Simulation summary

Crystal, Theory, ⟨σ_abs⟩/V over the 400–700 nm band for a small sphere in H₂O [μm² per μm³]
rocksalt SnS, r2SCAN, 7.9